formula; symmetry; functional; result
Sc3HfN4; P63/mmc; DFT-r2SCAN; "transport spin polarisation P_t (negative for minority spin) 0.00 %; ħω_p (minimum over directions) 1.59 eV; free-carrier plasma frequency along the direction where it is highest 3.07 eV; resistivity–mean free path product 25.8 10⁻¹⁶ Ω m²; resistivity–mean free path product along the most favorable axis 19.9 10⁻¹⁶ Ω m²; resistivity–mean free path product along the least favorable axis 62.1 10⁻¹⁶ Ω m²"
β1-Cu3Al; -; DFT-r2SCAN; "transport spin polarisation P_t (negative for minority spin) 0.00 %; ħω_p (minimum over directions) 9.25 eV; free-carrier plasma frequency along the direction where it is highest 9.25 eV; resistivity–mean free path product 7.2 10⁻¹⁶ Ω m²; resistivity–mean free path product along the most favorable axis 7.2 10⁻¹⁶ Ω m²; resistivity–mean free path product along the least favorable axis 7.2 10⁻¹⁶ Ω m²"
Ti4Zn2N; Fd-3m; DFT-r2SCAN; "transport spin polarisation P_t (negative for minority spin) 0.00 %; ħω_p (minimum over directions) 1.56 eV; free-carrier plasma frequency along the direction where it is highest 1.56 eV; resistivity–mean free path product 29.7 10⁻¹⁶ Ω m²; resistivity–mean free path product along the most favorable axis 29.7 10⁻¹⁶ Ω m²; resistivity–mean free path product along the least favorable axis 29.7 10⁻¹⁶ Ω m²"
KHgZnF6; F-43m, cubic; DFT-r2SCAN; "transport spin polarisation P_t (negative for minority spin) -17 %; ħω_p (minimum over directions) 2.80 eV; free-carrier plasma frequency along the direction where it is highest 2.80 eV; resistivity–mean free path product 26.0 10⁻¹⁶ Ω m²; resistivity–mean free path product along the most favorable axis 26.0 10⁻¹⁶ Ω m²; resistivity–mean free path product along the least favorable axis 26.0 10⁻¹⁶ Ω m²"
Au2Hg; Immm, orthorhombic; r2SCAN+rVV10; "transport spin polarisation P_t (negative for minority spin) 0.00 %; rms electron velocity at the Fermi level 14.49 10⁵ m/s; ħω_p (minimum over directions) 9.15 eV; resistivity–mean free path product 8.5 10⁻¹⁶ Ω m²; resistivity–mean free path product along the most favorable axis 8.4 10⁻¹⁶ Ω m²; resistivity–mean free path product along the least favorable axis 8.6 10⁻¹⁶ Ω m²"
RbPd2P2; Cmcm, orthorhombic; DFT-r2SCAN; "transport spin polarisation P_t (negative for minority spin) 0.00 %; ħω_p (minimum over directions) 0.29 eV; free-carrier plasma frequency along the direction where it is highest 4.64 eV; resistivity–mean free path product 28.5 10⁻¹⁶ Ω m²; resistivity–mean free path product along the most favorable axis 15.3 10⁻¹⁶ Ω m²; rms electron velocity at the Fermi level 6.12 10⁵ m/s"
Lu3SbTe2; P-3m1, trigonal; DFT-r2SCAN; "transport spin polarisation P_t (negative for minority spin) 0.00 %; ħω_p (minimum over directions) 2.50 eV; free-carrier plasma frequency along the direction where it is highest 3.62 eV; resistivity–mean free path product 26.4 10⁻¹⁶ Ω m²; resistivity–mean free path product along the most favorable axis 22.5 10⁻¹⁶ Ω m²; resistivity–mean free path product along the least favorable axis 40.1 10⁻¹⁶ Ω m²"
ZrTi; P-6m2; DFT-r2SCAN; "transport spin polarisation P_t (negative for minority spin) -11 %; ħω_p (minimum over directions) 2.57 eV; free-carrier plasma frequency along the direction where it is highest 2.83 eV; resistivity–mean free path product 18.5 10⁻¹⁶ Ω m²; resistivity–mean free path product along the most favorable axis 17.3 10⁻¹⁶ Ω m²; resistivity–mean free path product along the least favorable axis 21.4 10⁻¹⁶ Ω m²"